{"formula": "zinc-blende InSb", "sg": "F4̄3m", "case": "Re_In", "xc": "DD-RSH-CAM", "d_min(Re–Sb), q = +1 [Å]": 2.65, "Re displacement from the ideal lattice site, charge state +1 [Å]": 0.01, "d_min(Re–Sb), q = 0 [Å]": 2.59, "Re displacement from the ideal lattice site, charge state 0 [Å]": 0.06}